DFT results

(101) tetragonal Sc$_{3}$Mo$_{4}$ surface (I4/mmm), 9.4 Å film
functional: HSE06 hybrid DFT
calculated band gap: 0.00 eV

(100) tetragonal PbClI surface (P4/nmm), 9.5 Å film
functional: r2SCAN meta-GGA
calculated band gap: 2.99 eV